Simulation summary

With harmonic transition-state theory on RPBE//rev-vdW-DF2, we obtain for the reaction N2O* → NO* + N* on Rh(111) precovered with 1.9 (Cp) per nm² (1.57 nm² cell) (remark: the reactant is unbound in this method, so this means little) a log10 k_f(200 °C) in s⁻¹ of 10.1, a log10 k_f(300 °C) in s⁻¹ of 10.6 and a log10 k_f(400 °C) in s⁻¹ of 11.0.